Computed values

[RPBE on rescaled r2SCAN geometries] Al3Sc (scandium trialuminide) in Pm-3m, neutral scandium vacancy, reference state for the removed atom: pure Sc (remark: not checked against measurements): ΔEf = 2.18 eV
[PBEsol on rescaled r2SCAN geometries] Ru (elemental ruthenium) in P63/mmc, neutral monovacancy (remark: not checked against measurements): ΔEf = 3.03 eV
[PBEsol on rescaled r2SCAN geometries] TiN in Fm-3m, neutral N vacancy, removed N referred to the pure element (remark: not checked against measurements): ΔEf = 2.83 eV
[r2SCAN] Pd2Si in P-62m, neutral Si vacancy, the lowest of the inequivalent Si sites, removed Si referred to the pure element (remark: not checked against measurements): ΔEf = 2.32 eV
[RPBE on rescaled r2SCAN geometries] Ti2CN in I41/amd, neutral Ti vacancy, removed Ti referred to the pure element (remark: not checked against measurements): ΔEf = 5.20 eV
[RPBE on rescaled r2SCAN geometries] TiSi2 (titanium disilicide) in Cmcm, neutral titanium vacancy, reference state for the removed atom: pure Ti (remark: not checked against measurements): ΔEf = 2.60 eV
[r2SCAN+rVV10 on rescaled r2SCAN geometries] ZrC in Fm-3m, neutral Zr vacancy, reconstructed, with host C displaced off the lattice sites, removed Zr referred to the pure element (remark: not checked against measurements): ΔEf = 8.36 eV
[r2SCAN+rVV10 on rescaled r2SCAN geometries] HfN in Fm-3m, neutral Hf vacancy, removed Hf referred to the pure element (remark: not checked against measurements): ΔEf = 1.57 eV
[PBEsol on rescaled r2SCAN geometries] TaN (tantalum(III) nitride) in P-6m2, neutral nitrogen vacancy, reference state for the removed atom: pure N (remark: not checked against measurements): ΔEf = 5.05 eV
[r2SCAN] AuAl2 (gold dialuminide) in Fm-3m, neutral gold vacancy, reference state for the removed atom: pure Au (remark: not checked against measurements): ΔEf = 3.09 eV
[r2SCAN] Ti (titanium) in P63/mmc, neutral monovacancy (remark: not checked against measurements): ΔEf = 2.33 eV; vs measured: Ti (β (bcc), Im-3m): vacancy formation energy = 1.55 eV
[r2SCAN] NbAl3 (niobium trialuminide) in I4/mmm, neutral aluminum vacancy, minimum over inequivalent Al sites, μ_Al from pure Al (remark: not checked against measurements): ΔEf = 2.44 eV
[r2SCAN] Ti2AlN in P63/mmc, neutral Ti vacancy, removed Ti referred to the pure element (remark: not checked against measurements): ΔEf = 3.65 eV
[RPBE on rescaled r2SCAN geometries] NiSi (nickel monosilicide) in Pnma, neutral silicon vacancy, reference state for the removed atom: pure Si (remark: not checked against measurements): ΔEf = 1.55 eV
[r2SCAN] HfC (hafnium(IV) carbide) in Fm-3m, neutral hafnium vacancy, reconstructed geometry with off-site host C, μ_Hf = μ(pure Hf) (remark: not checked against measurements): ΔEf = 9.20 eV
[RPBE on rescaled r2SCAN geometries] NbN (niobium(III) nitride) in P-6m2, neutral nitrogen vacancy, reference state for the removed atom: pure N (remark: not checked against measurements): ΔEf = 3.76 eV
[r2SCAN] Ta2N (tantalum heminitride) in P-31m, neutral tantalum vacancy, reference state for the removed atom: pure Ta (remark: not checked against measurements): ΔEf = 2.47 eV
[PBEsol on rescaled r2SCAN geometries] Ni3Si (trinickel silicide) in Pm-3m, neutral silicon vacancy, reference state for the removed atom: pure Si (remark: not checked against measurements): ΔEf = 4.10 eV
[r2SCAN+rVV10 on rescaled r2SCAN geometries] CuAl2 (copper dialuminide) in I4/mcm, neutral copper vacancy, reference state for the removed atom: pure Cu (remark: not checked against measurements): ΔEf = 1.17 eV
[PBEsol on rescaled r2SCAN geometries] CoAl in Pm-3m, neutral Al vacancy, removed Al referred to the pure element (remark: not checked against measurements; run without spin, though r2SCAN would give the crystal moments): ΔEf = 3.20 eV
[r2SCAN] Mo3Al in Pm-3n, neutral Al vacancy, removed Al referred to the pure element (remark: not checked against measurements): ΔEf = 3.80 eV
[r2SCAN+rVV10 on rescaled r2SCAN geometries] RhAl (rhodium aluminide) in Pm-3m, neutral rhodium vacancy, reference state for the removed atom: pure Rh (remark: not checked against measurements): ΔEf = 2.02 eV
[RPBE on rescaled r2SCAN geometries] Re (rhenium) in P63/mmc, neutral monovacancy (remark: not checked against measurements): ΔEf = 3.10 eV
[r2SCAN] AlTi2C in P63/mmc, neutral carbon vacancy, reference state for the removed atom: pure C (remark: not checked against measurements): ΔEf = 3.38 eV